crystal & case & theory & result \\
\hline
SiH(NMe2)3 adsorbed on α-cristobalite SiO2(101) with 4.9 Si-CH3 per nm² & coverage 0.61 per nm², intact & r2SCAN+rVV10 & smallest interatomic distance between non-bonded adsorbate Si and surface H atoms 2.94 Å \\
SiH4 on the fully Si–H terminated Si(110) surface & coverage 0.80 per nm², intact & r2SCAN+rVV10 & smallest interatomic distance between non-bonded adsorbate Si and surface H atoms 3.00 Å; maximum change in Si–H bond length upon adsorption 0.002 Å \\
SiHCl3 adsorbed on Ge(100)-(2×1), with one H on each dimer atom & coverage 0.78 per nm², intact & r2SCAN+rVV10 & smallest interatomic distance between non-bonded adsorbate Si and surface H atoms 2.94 Å; maximum change in Si–Cl bond length upon adsorption 0.006 Å; maximum change in Si–H bond length upon adsorption 0.000 Å \\